DFT results

Task: estimate the PBEsol result for randomly placed interstitial C atoms in NiAl [Pm3̄m] (11.8 defects per 100 lattice sites, starting position selected by DFT screening) (remark: the interstitials may not be on their most stable site; many interstitials left their starting site; many defects may have changed form on relaxing; a cell changed shape, which a film might not allow; not fully relaxed).
Answer: change in energy per interstitial if begun instead on the site that a learned potential chose 0.02 eV